{"formula": "CoSi2", "sg": "Fm-3m, No. 225", "case": "(111) cleavage with As replacing Si atoms at the fracture plane, C1 fluorite type, As density 2.05 nm⁻² (1/4 planar primitive cells), cell kept neutral, split between atomic planes 1.53 Å apart, Si as the outermost layer on each side", "xc": "r2SCAN+rVV10 on r2SCAN geometries", "remark": "not checked against measurements", "rigid ΔW_sep per As atom (doped minus pure crystal) [eV]": -1.37, "ideal cleavage strength (rigid separation, estimated at the opening where the r2SCAN stress peaks) [GPa]": 28.5, "relative change in maximum cleavage stress with respect to the pristine crystal, estimated at the separation where the r²SCAN traction peaks [%]": -10.6}